Calculated properties

IrSn2 intermetallic in Fm-3m, 119Sn Mössbauer spectrum / r2SCAN / isomer shift against CaSnO3 or SnO2 (Sn): 1.73 mm/s / quadrupole splitting (Sn): 0.00 mm/s
Pd5PtSn2 intermetallic in Pbam, 119Sn Mössbauer spectrum / r2SCAN / isomer shift against CaSnO3 or SnO2 (Sn): 1.68 mm/s / quadrupole splitting (Sn): -0.01 mm/s / field gradient Vzz (Sn): 0.157 ×10²¹ V/m² / field gradient's asymmetry (Sn): 0.50
Cs2Hg3Sn2S8 in P-1, 119Sn Mössbauer spectrum / r²SCAN+rVV10 / isomer shift against CaSnO3 or SnO2 (Sn): 1.34 mm/s / quadrupole splitting (Sn): -0.40 mm/s / field gradient Vzz (Sn): 4.39 ×10²¹ V/m² / field gradient's asymmetry (Sn): 0.76
iron tin selenide (FeSn3Se) in Pm-3m, 119Sn Mössbauer spectrum / r2SCAN / isomer shift against CaSnO3 or SnO2 (Sn): 2.67 mm/s / quadrupole splitting (Sn): 4.91 mm/s / field gradient Vzz (Sn): -59.3 ×10²¹ V/m² / field gradient's asymmetry (Sn): 0.00
In2Sn2Bi in P-3m1, 119Sn Mössbauer spectrum / r²SCAN+rVV10 / isomer shift against CaSnO3 or SnO2 (Sn): 2.92 mm/s / quadrupole splitting (Sn): 0.04 mm/s
LaPt5Sn2 intermetallic in Immm, 119Sn Mössbauer spectrum / r2SCAN / isomer shift against CaSnO3 or SnO2 (Sn): 1.52 mm/s / quadrupole splitting (Sn): -1.21 mm/s / field gradient Vzz (Sn): 14.5 ×10²¹ V/m² / field gradient's asymmetry (Sn): 0.05
yttrium silver tin sulfide (YAgSnS3) in Pnma, 119Sn Mössbauer spectrum / r2SCAN / isomer shift against CaSnO3 or SnO2 (Sn): 3.76 mm/s / quadrupole splitting (Sn): 0.74 mm/s / field gradient Vzz (Sn): -8.92 ×10²¹ V/m² / field gradient's asymmetry (Sn): 0.03
LaMg4Sn2 intermetallic in P4_2/mnm, 119Sn Mössbauer spectrum / r2SCAN / isomer shift against CaSnO3 or SnO2 (Sn): 1.89 mm/s / quadrupole splitting (Sn): -0.73 mm/s / field gradient Vzz (Sn): 8.73 ×10²¹ V/m² / field gradient's asymmetry (Sn): 0.13
Li5Au6Sn intermetallic in Immm, 119Sn Mössbauer spectrum / r2SCAN / isomer shift against CaSnO3 or SnO2 (Sn): 1.90 mm/s / quadrupole splitting (Sn): -0.17 mm/s / field gradient Vzz (Sn): 2.08 ×10²¹ V/m² / field gradient's asymmetry (Sn): 0.14
CdMn2SnO6 in R3, 119Sn Mössbauer spectrum / r2SCAN / isomer shift against CaSnO3 or SnO2 (Sn): 0.29 mm/s / quadrupole splitting (Sn): -0.43 mm/s / field gradient Vzz (Sn): 5.17 ×10²¹ V/m² / field gradient's asymmetry (Sn): 0.00
SrCaAuSn in F-43m, 119Sn Mössbauer spectrum / r2SCAN / isomer shift against CaSnO3 or SnO2 (Sn): 2.13 mm/s / quadrupole splitting (Sn): 0.00 mm/s
thallium tin fluoride (TlSnF7) in P2_1/c, 119Sn Mössbauer spectrum / r2SCAN / isomer shift against CaSnO3 or SnO2 (Sn): -0.35 mm/s / quadrupole splitting (Sn): 0.12 mm/s / field gradient Vzz (Sn): -1.48 ×10²¹ V/m² / field gradient's asymmetry (Sn): 0.11
CoIn6Sn2 intermetallic in P-62m, 119Sn Mössbauer spectrum / r2SCAN / isomer shift against CaSnO3 or SnO2 (Sn): 2.39 mm/s / quadrupole splitting (Sn): -0.63 mm/s / field gradient Vzz (Sn): 7.64 ×10²¹ V/m² / field gradient's asymmetry (Sn): 0.00
SrGaSn intermetallic in P3m1, 119Sn Mössbauer spectrum / r2SCAN / isomer shift against CaSnO3 or SnO2 (Sn): 1.90 mm/s / quadrupole splitting (Sn): 0.16 mm/s / field gradient Vzz (Sn): -1.91 ×10²¹ V/m² / field gradient's asymmetry (Sn): 0.00
indium tin sulfide (In2SnS4) in Cmcm, 119Sn Mössbauer spectrum / r2SCAN / isomer shift against CaSnO3 or SnO2 (Sn): 3.88 mm/s / quadrupole splitting (Sn): -1.20 mm/s / field gradient Vzz (Sn): 14.3 ×10²¹ V/m² / field gradient's asymmetry (Sn): 0.21
MnSnO3 in R3c, 119Sn Mössbauer spectrum / r2SCAN / isomer shift against CaSnO3 or SnO2 (Sn): 0.16 mm/s / quadrupole splitting (Sn): -0.12 mm/s / field gradient Vzz (Sn): 1.43 ×10²¹ V/m² / field gradient's asymmetry (Sn): 0.00
Mg2Ga9Sn intermetallic in P4/mmm, 119Sn Mössbauer spectrum / r2SCAN / isomer shift against CaSnO3 or SnO2 (Sn): 2.70 mm/s / quadrupole splitting (Sn): -0.49 mm/s / field gradient Vzz (Sn): 5.87 ×10²¹ V/m² / field gradient's asymmetry (Sn): 0.00
YHfSn intermetallic in P4/nmm, 119Sn Mössbauer spectrum / r2SCAN / isomer shift against CaSnO3 or SnO2 (Sn): 1.66 mm/s / quadrupole splitting (Sn): -0.05 mm/s / field gradient Vzz (Sn): 0.58 ×10²¹ V/m² / field gradient's asymmetry (Sn): 0.00
thallium manganese tin chloride (Tl3Mn2SnCl9) in P-3m1, 119Sn Mössbauer spectrum / r²SCAN+rVV10 / isomer shift against CaSnO3 or SnO2 (Sn): 4.33 mm/s / quadrupole splitting (Sn): 0.23 mm/s / field gradient Vzz (Sn): -2.72 ×10²¹ V/m² / field gradient's asymmetry (Sn): 0.00
ScAlSn intermetallic in Cmcm, 119Sn Mössbauer spectrum / r2SCAN / isomer shift against CaSnO3 or SnO2 (Sn): 1.88 mm/s / quadrupole splitting (Sn): 0.82 mm/s / field gradient Vzz (Sn): -8.95 ×10²¹ V/m² / field gradient's asymmetry (Sn): 0.84
Mg9InSn2 in P4/mmm, 119Sn Mössbauer spectrum / r2SCAN / isomer shift against CaSnO3 or SnO2 (Sn): 2.03 mm/s / quadrupole splitting (Sn): -0.07 mm/s / field gradient Vzz (Sn): 0.89 ×10²¹ V/m² / field gradient's asymmetry (Sn): 0.00
NbRuCuSn intermetallic in F-43m, 119Sn Mössbauer spectrum / r2SCAN / isomer shift against CaSnO3 or SnO2 (Sn): 1.16 mm/s / quadrupole splitting (Sn): 0.00 mm/s
Sc4SnAsSe2 in P2/m, 119Sn Mössbauer spectrum / r2SCAN / isomer shift against CaSnO3 or SnO2 (Sn): 1.95 mm/s / quadrupole splitting (Sn): -0.30 mm/s / field gradient Vzz (Sn): 3.63 ×10²¹ V/m² / field gradient's asymmetry (Sn): 0.15
Y12Cu6Sn intermetallic in Im-3, 119Sn Mössbauer spectrum / r2SCAN / isomer shift against CaSnO3 or SnO2 (Sn): 1.66 mm/s / quadrupole splitting (Sn): 0.00 mm/s
white tin (tin), 119Sn Mössbauer spectrum / r2SCAN / isomer shift against CaSnO3 or SnO2 (Sn): 2.49 mm/s / quadrupole splitting (Sn): -0.34 mm/s / field gradient Vzz (Sn): 4.06 ×10²¹ V/m² / field gradient's asymmetry (Sn): 0.00
ErPt2Sn intermetallic in P6_3/mmc, 119Sn Mössbauer spectrum / r2SCAN / isomer shift against CaSnO3 or SnO2 (Sn): 1.48 mm/s / quadrupole splitting (Sn): -1.46 mm/s / field gradient Vzz (Sn): 17.6 ×10²¹ V/m² / field gradient's asymmetry (Sn): 0.00
gold tin sulfide (AuSn2S) in R-3m, 119Sn Mössbauer spectrum / r2SCAN / isomer shift against CaSnO3 or SnO2 (Sn): 2.83 mm/s / quadrupole splitting (Sn): -0.13 mm/s / field gradient Vzz (Sn): 1.56 ×10²¹ V/m² / field gradient's asymmetry (Sn): 0.00
Ti3Sn in Cmcm, 119Sn Mössbauer spectrum / r2SCAN / isomer shift against CaSnO3 or SnO2 (Sn): 1.51 mm/s / quadrupole splitting (Sn): -0.24 mm/s / field gradient Vzz (Sn): 2.86 ×10²¹ V/m² / field gradient's asymmetry (Sn): 0.01
Pd5Au6Sn in Immm, 119Sn Mössbauer spectrum / r2SCAN / isomer shift against CaSnO3 or SnO2 (Sn): 1.72 mm/s / quadrupole splitting (Sn): -1.21 mm/s / field gradient Vzz (Sn): 14.5 ×10²¹ V/m² / field gradient's asymmetry (Sn): 0.14
CdSnAsP in I2_12_12_1, 119Sn Mössbauer spectrum / r²SCAN+rVV10 / isomer shift against CaSnO3 or SnO2 (Sn): 1.71 mm/s / quadrupole splitting (Sn): -0.09 mm/s / field gradient Vzz (Sn): 1.02 ×10²¹ V/m² / field gradient's asymmetry (Sn): 0.80
rubidium chromium tin oxide (RbCrSnO4) in Pm, 119Sn Mössbauer spectrum / r2SCAN / isomer shift against CaSnO3 or SnO2 (Sn): 0.34 mm/s / quadrupole splitting (Sn): -0.82 mm/s / field gradient Vzz (Sn): 9.66 ×10²¹ V/m² / field gradient's asymmetry (Sn): 0.40
LaMg2Sn intermetallic in P4/mmm, 119Sn Mössbauer spectrum / r2SCAN / isomer shift against CaSnO3 or SnO2 (Sn): 1.98 mm/s / quadrupole splitting (Sn): -1.60 mm/s / field gradient Vzz (Sn): 19.3 ×10²¹ V/m² / field gradient's asymmetry (Sn): 0.00